Computed values

Ba3FeIr2O9 (P63/mmc), (0001) surface, ending in Fe over 3 O by DFT-r2SCAN -> work function φ 2.9 eV
ZnCd3Te4 (P-43m), H interstitial by DD-RSH-CAM -> (-/+) transition level above the valence band 1.35 eV, (-/+) transition level below the conduction band 0.77 eV
SrCu2O4 (I41/a), F on O's site by r2SCAN with HSE06 band edges -> ZPL (h⁺ capture at q = 0) 1.55 eV, reorganization energy for hole capture by the q = 0 defect 0.13 eV, peak emission energy Eem for hole capture at charge 0 (if radiative) 1.42 eV, FWHM at 300 K of the luminescence from hole capture by a centre of charge 0 0.20 eV
Sn2AgYSe4 (P2/m), (100) face, terminated by a half layer of YSn, with 2 Se beneath by r2SCAN+rVV10 -> mean tensile surface stress (τ11 + τ22)/2 -0.2 N/m